DFT results

r2SCAN+rVV10 predicts that the reaction Ta-O + NH3 → Ta-NH2 + H-O of one molecule with one Ta-O bond in amorphous Ta2O5 network (product state for one 2.04 Å Ta–O bond chosen for a low-energy transition state, attacked Ta bonded to 6 O, leaving O bonded to 2 Ta with a bond angle of 159°) (remark: a learned potential made the glass; other bonds change too; the attacked bond doesn't fully break) has a distance between the attacked Ta and the leaving O of 2.32 angstrom, a d(Ta–N) between the attacked atom and the N from the molecule of 2.15 angstrom, a separation between the incoming molecule's N and the transferred H of 3.28 angstrom and an internuclear distance r from the migrating H to the leaving-group O of 0.99 angstrom.